Compound	Symmetry	Functional	Remark	ΔH_f [eV per atom]
F6Na2Ti	#162	DFT-LDA	-	-3.37
alpha-Br2Ga	#52	SOGGA	doubtful: it includes the strain energy of another functional's geometry	-0.83
Hf3Zr2N4	C2/m	r2SCAN meta-GGA	-	-1.73
BiO4Ta	#2	MS0	doubtful: it includes the strain energy of another functional's geometry	-2.29
Al2In3N3P2	#8	r2SCAN+rVV10	-	-0.48
Al3CrLa2	#194	HSE06 hybrid DFT	doubtful: it includes the strain energy of another functional's geometry	-0.43
CdSb2Sr2	#36	MS0	doubtful: it includes the strain energy of another functional's geometry	-0.90
Ag2CaGa2	#129	HSE06 hybrid DFT	doubtful: it includes the strain energy of another functional's geometry	-0.25
DyNi2Si2	#139	r2SCAN meta-GGA	-	-0.82
As2CoHfY	#186	PET-OMat-S+D3(BJ) (machine-learned potential)	-	-1.14
La5Tl3	I4/mcm	r2SCAN meta-GGA	-	-0.48
Cs3RbS8Sc4	#160	SG4	doubtful: it includes the strain energy of another functional's geometry	-1.65
AuInPd4	#12	r2SCAN+SOC	doubtful: it includes the strain energy of another functional's geometry	-0.36
PRhS	#198	BEEF-vdW	-	-0.71
OPb2Sb2Sr2	#107	DFT-LDA	doubtful: it includes the strain energy of another functional's geometry	-1.05
Fe2Ir2Rh2Pt3	Cm	HSE06 hybrid DFT	not the ground state; doubtful	-0.21